Simulation summary

Q: What does r²SCAN+U give for perovskite europium manganite?
A: The d(log moment)/d(log volume) is 0.18 and the incompressibility K is 175 GPa.
In the lab, EuMnO3 (Pnma) shows a bulk modulus of 185 GPa (orthorhombic distorted perovskite, powder, 298 K, Birch-Murnaghan fit, synchrotron high-pressure XRD).

Task: estimate the r²SCAN result for Cu5Sc4Zr in P4/mmm, tetragonal.
Answer: d(log moment)/d(log volume) 0.01 and incompressibility K 101 GPa